DFT results

MnAu3 (#139) by r²SCAN => ratio of absorption cross-section to particle volume for a small sphere suspended in water at wavelengths of 400 to 700 nm 18 μm²/μm³, ratio of absorption cross-section to particle volume for a small sphere suspended in water at wavelengths of 700 to 1350 nm 4.9 μm²/μm³
Sc3TiPt12 (#123) by r²SCAN => ratio of absorption cross-section to particle volume for a small sphere suspended in water at wavelengths of 400 to 700 nm 7.3 μm²/μm³, ratio of absorption cross-section to particle volume for a small sphere suspended in water at wavelengths of 700 to 1350 nm 3.1 μm²/μm³
CaAu2Ga (#194) by r²SCAN => ratio of absorption cross-section to particle volume for a small sphere suspended in water at wavelengths of 400 to 700 nm 32 μm²/μm³, ratio of absorption cross-section to particle volume for a small sphere suspended in water at wavelengths of 700 to 1350 nm 3.4 μm²/μm³
Sr2Ag5Ga4 (Fmmm) by r²SCAN => ratio of absorption cross-section to particle volume for a small sphere suspended in water at wavelengths of 400 to 700 nm 22 μm²/μm³, ratio of absorption cross-section to particle volume for a small sphere suspended in water at wavelengths of 700 to 1350 nm 4.5 μm²/μm³
La2Rh4Ge3 (Cmce) by r²SCAN => ratio of absorption cross-section to particle volume for a small sphere suspended in water at wavelengths of 400 to 700 nm 14 μm²/μm³, ratio of absorption cross-section to particle volume for a small sphere suspended in water at wavelengths of 700 to 1350 nm 5.4 μm²/μm³
Pt4AuZn (#123) by r²SCAN => ratio of absorption cross-section to particle volume for a small sphere suspended in water at wavelengths of 400 to 700 nm 17 μm²/μm³, ratio of absorption cross-section to particle volume for a small sphere suspended in water at wavelengths of 700 to 1350 nm 3.5 μm²/μm³
LuNi4Cd (#216) by r²SCAN => ratio of absorption cross-section to particle volume for a small sphere suspended in water at wavelengths of 400 to 700 nm 22 μm²/μm³, ratio of absorption cross-section to particle volume for a small sphere suspended in water at wavelengths of 700 to 1350 nm 4.0 μm²/μm³
CaRh3O4 (#223) by r²SCAN => ratio of absorption cross-section to particle volume for a small sphere suspended in water at wavelengths of 400 to 700 nm 23 μm²/μm³, ratio of absorption cross-section to particle volume for a small sphere suspended in water at wavelengths of 700 to 1350 nm 16 μm²/μm³
Y8Si3Te3Se (#166) by r2SCAN+rVV10 => ratio of absorption cross-section to particle volume for a small sphere suspended in water at wavelengths of 400 to 700 nm 17 μm²/μm³, ratio of absorption cross-section to particle volume for a small sphere suspended in water at wavelengths of 700 to 1350 nm 7.4 μm²/μm³
Zn5GaAl2 (#55) by r²SCAN => ratio of absorption cross-section to particle volume for a small sphere suspended in water at wavelengths of 400 to 700 nm 5.3 μm²/μm³, ratio of absorption cross-section to particle volume for a small sphere suspended in water at wavelengths of 700 to 1350 nm 0.59 μm²/μm³
Sc2NSe (#166) by r²SCAN => ratio of absorption cross-section to particle volume for a small sphere suspended in water at wavelengths of 400 to 700 nm 14 μm²/μm³, ratio of absorption cross-section to particle volume for a small sphere suspended in water at wavelengths of 700 to 1350 nm 12 μm²/μm³
CaLa5Ir4 (C2/m) by r²SCAN => ratio of absorption cross-section to particle volume for a small sphere suspended in water at wavelengths of 400 to 700 nm 13 μm²/μm³, ratio of absorption cross-section to particle volume for a small sphere suspended in water at wavelengths of 700 to 1350 nm 6.8 μm²/μm³
ScW3B4 (#25) by r²SCAN => ratio of absorption cross-section to particle volume for a small sphere suspended in water at wavelengths of 400 to 700 nm 11 μm²/μm³, ratio of absorption cross-section to particle volume for a small sphere suspended in water at wavelengths of 700 to 1350 nm 3.8 μm²/μm³
Ca4PdPt (C2/c) by r²SCAN => ratio of absorption cross-section to particle volume for a small sphere suspended in water at wavelengths of 400 to 700 nm 41 μm²/μm³, ratio of absorption cross-section to particle volume for a small sphere suspended in water at wavelengths of 700 to 1350 nm 5.9 μm²/μm³
L10 FePd by r²SCAN => ratio of absorption cross-section to particle volume for a small sphere suspended in water at wavelengths of 400 to 700 nm 16 μm²/μm³, ratio of absorption cross-section to particle volume for a small sphere suspended in water at wavelengths of 700 to 1350 nm 5.1 μm²/μm³
Pd3Se8 (#148) by r²SCAN => ratio of absorption cross-section to particle volume for a small sphere suspended in water at wavelengths of 400 to 700 nm 19 μm²/μm³, ratio of absorption cross-section to particle volume for a small sphere suspended in water at wavelengths of 700 to 1350 nm 9.1 μm²/μm³
MnRhGa2 (P4/mmm) by r²SCAN => ratio of absorption cross-section to particle volume for a small sphere suspended in water at wavelengths of 400 to 700 nm 15 μm²/μm³, ratio of absorption cross-section to particle volume for a small sphere suspended in water at wavelengths of 700 to 1350 nm 5.1 μm²/μm³
AgPd2Te6 (#12) by r2SCAN+rVV10 => ratio of absorption cross-section to particle volume for a small sphere suspended in water at wavelengths of 400 to 700 nm 22 μm²/μm³, ratio of absorption cross-section to particle volume for a small sphere suspended in water at wavelengths of 700 to 1350 nm 5.7 μm²/μm³
Sr2PdPt3Al4 (P-4m2) by r²SCAN => ratio of absorption cross-section to particle volume for a small sphere suspended in water at wavelengths of 400 to 700 nm 31 μm²/μm³, ratio of absorption cross-section to particle volume for a small sphere suspended in water at wavelengths of 700 to 1350 nm 4.6 μm²/μm³
Ta4Mo3Rh (#47) by r²SCAN => ratio of absorption cross-section to particle volume for a small sphere suspended in water at wavelengths of 400 to 700 nm 11 μm²/μm³, ratio of absorption cross-section to particle volume for a small sphere suspended in water at wavelengths of 700 to 1350 nm 3.6 μm²/μm³
Ba3Zn2Si4 (#12) by r²SCAN => ratio of absorption cross-section to particle volume for a small sphere suspended in water at wavelengths of 400 to 700 nm 12 μm²/μm³, ratio of absorption cross-section to particle volume for a small sphere suspended in water at wavelengths of 700 to 1350 nm 5.8 μm²/μm³
Sn3S (#25) by r2SCAN+rVV10 => ratio of absorption cross-section to particle volume for a small sphere suspended in water at wavelengths of 400 to 700 nm 15 μm²/μm³, ratio of absorption cross-section to particle volume for a small sphere suspended in water at wavelengths of 700 to 1350 nm 5.8 μm²/μm³
Ba3Ga4Ge2 (C2/m) by r²SCAN => ratio of absorption cross-section to particle volume for a small sphere suspended in water at wavelengths of 400 to 700 nm 13 μm²/μm³, ratio of absorption cross-section to particle volume for a small sphere suspended in water at wavelengths of 700 to 1350 nm 5.5 μm²/μm³
Y2RuAlC (#123) by r²SCAN => ratio of absorption cross-section to particle volume for a small sphere suspended in water at wavelengths of 400 to 700 nm 13 μm²/μm³, ratio of absorption cross-section to particle volume for a small sphere suspended in water at wavelengths of 700 to 1350 nm 6.4 μm²/μm³